crystal & case & functional & remark & result \\
\hline
amorphous oxide with a metal composition of In:Ga:Zn = 1:1:4 & O atom (bonded to 3 In and 1 Ga; 2.83 Å from the defect) at an O vacancy (charge +2; the missing O was bonded to 1 In and 3 Zn; nearest metals Zn at 2.4 Å, Zn at 2.4 Å, Zn at 2.4 Å, In at 2.6 Å and Zn at 3.1 Å) & r2SCAN & such values missed their lab check; a learned potential made the glass; includes a lasting rearrangement of the glass & ¹⁷O quadrupolar coupling constant C_Q 2.40 MHz; η$_{Q}$ 0.74 \\
bare Co(0001) & surface Co atom (bonded to 9 Co, and to Si of the adsorbate; level with the adsorbate-free surface's top heavy atom; one of 2 alike) beside the adsorbed product of the step SiMe3* → SiMe2* + Me* (earlier: SiMe3(NMe2) dissociates at its bond to NMe2), coverage 1.19 per nm² & r2SCAN on r2SCAN+rVV10 geometries & the product may have lower forms & Co Bader charge (ground state) -0.24 e; Bader charge on Co in the core-hole state, including the charge of the hole -0.29 e; ground-state μ$_{spin}$(Co) 1.55 Bohr magnetons; Co local magnetic moment (spin part, with core hole) 0.33 Bohr magnetons \\